Simulation summary

With a learned potential, quasi-harmonic to first order, on a structure that the potential relaxed and DFT didn't, we obtain for Ni2GeSi [Pmn21] a mean linear thermal expansion at 300 K by a learned potential of 10.4 10⁻⁶/K, a mean Grüneisen parameter at 300 K by a learned potential of 1.66, a thermal pressure coefficient at 300 K by a learned potential of 4.91 MPa/K, a thermal expansion along a at 300 K by a learned potential of -20.8 10⁻⁶/K, a thermal expansion along b at 300 K by a learned potential of 28.2 10⁻⁶/K and a thermal expansion along c at 300 K by a learned potential of 23.8 10⁻⁶/K.
Calculations on MgSc6C2O6 [Fm-3m, no. 225] with a learned potential, quasi-harmonic to first order, on a structure that the potential relaxed and DFT didn't yield a mean linear thermal expansion at 300 K by a learned potential of 9.1 10⁻⁶/K, a mean linear thermal expansion from 300 to 1000 K by a learned potential of 10.6 10⁻⁶/K, a mean Grüneisen parameter at 300 K by a learned potential of 1.77, a thermal pressure coefficient at 300 K by a learned potential of 4.76 MPa/K, a thermal expansion along a at 300 K by a learned potential of 9.1 10⁻⁶/K and a thermal expansion along b at 300 K by a learned potential of 9.1 10⁻⁶/K.